Q: What does DFT (r2SCAN) give for a Hf3Zr2CN4(110) slab (space group I4/mmm, no. 139) (film 9.1 angstroms in thickness)?
A: The average DOS within approximately ±0.2 eV of the Fermi level is 0.315 states/eV per atom.

Q: What does DFT (PBEsol) give for intermetallic CrRuIrGa (space group F-43m, no. 216) (remark: not the ground state)?
A: The single-crystal elastic constant C12 is 204.4 GPa, the single-crystal elastic constant C44 is 156.6 GPa, the maximum local spin moment is 2.139 Bohr magnetons, the Hill-averaged Poisson ratio is 0.297, the polycrystalline longitudinal sound velocity is 5.708 km s⁻¹ and the transverse sound velocity v_t of the polycrystalline aggregate is 3.065 km s⁻¹.

Q: What does DFT (PBEsol) give for an intermetallic Nb5Cr(010) slab (space group Cmmm, no. 65) (film 6.7 angstroms in thickness)?
A: The surface energy γ is 2.36 J m⁻².

Q: What does HISS give for a substitutional Na impurity at the Nb site (NaNb) in niobium telluride Nb3Te4 (space group P63/m, no. 176) (1 out of 18)?
A: The average DOS within approximately ±0.4 eV of the Fermi level is 0.152 states/eV per atom.

Task: estimate the PET-OMAD-S+D3(BJ) (machine-learned potential) result for the cadmium hafnium fluoride CdHfF6 (space group Fm-3m, no. 225).
Answer: cell volume per atom 18.5 Å³/atom

Q: What does r2SCAN+D3(BJ) give for ordered BiSbSe1.5Te1.5 (space group C2/m, no. 12)?
A: The unit-cell parameter a is 7.297 Å, the b lattice parameter is 4.214 Å and the cell parameter along the c axis is 20.21 Å.

Task: estimate the optB88-vdW result for a neutral Se vacancy (next to 3 Ca, 1 Ge and 2 Sn) in Ca2SnGeSe4 (space group P2/m) (32-atom cell).
Answer: calculated max. energy gap near E_F 0.909 eV and calculated energy of the lowest unoccupied state relative to the highest occupied state 0.909 eV

Task: estimate the DFT (r2SCAN) result for a substitutional Bi impurity at the Cu site (BiCu) (site 1 of 2) in barium copper oxide BaCu3O4 (space group Cmmm, no. 65) (x_Bi = 8.33%).
Answer: average DOS within approximately ±0.4 eV of the Fermi level 0.185 states/eV per atom, spin polarization near the Fermi level -40.52 %, total spin moment per cell 4.282 Bohr magnetons and maximum local spin moment 0.522 Bohr magnetons